Calculated properties

crystal & symmetry & system & method & remark & formation energy [eV/atom] \\
\hline
Ge1 Ir3 La1 Si1 & P6/mmm & - & r2SCAN & doubtful: it includes the strain energy of another functional's geometry & -0.89 \\
Ge2 Sb1 Ta1 & R3m & - & SCAN & doubtful: it includes the strain energy of another functional's geometry & 0.24 \\
Ta5O12 & C2 & - & r2SCAN & doubtful: it includes the strain energy of another functional's geometry & -2.85 \\
Co1 Mn1 O6 Sr3 & R$\bar{3}$c & - & PBE+U & - & -2.49 \\
MnPtGe & P63/mmc & spins ferromagnetic & PBEsol & doubtful: it includes the strain energy of another functional's geometry & -0.27 \\
C2 Mo1 Se2 Te1 & P2/m & - & LDA & - & 0.85 \\
B2 Ga2 N3 P1 & Amm2 & - & PBE & doubtful: it includes the strain energy of another functional's geometry & -0.12 \\
In3Ga2Al2P7 & R3m & - & PET-OMat-S (machine-learned potential) & - & -0.37 \\
Ag2MgHfSe4 & P-3m1 & - & PET-OMat-S (machine-learned potential) & - & -0.64 \\
Cd1 Pb1 Se2 & I4/mcm & - & r2SCAN & - & -0.57 \\
N2 Nb1 Ta1 & P3m1 & - & WC & doubtful: it includes the strain energy of another functional's geometry & -1.28 \\
As2 In4 N1 P1 & Cm & - & PET-OMat-S (machine-learned potential) & - & -0.05 \\
BaSb2 & C2/m & - & LDA & doubtful: it includes the strain energy of another functional's geometry & -0.67 \\
S4 Sn1 V1 & - & two-dimensional crystal & PBEsol & - & -0.57 \\
Sc3AlN4 & Pm-3m & - & PET-MAD-S 1.6 (machine-learned potential) & - & -1.93 \\
Ba1 Fe2 Nb1 O6 & R3 & - & PBEsol & - & -2.09 \\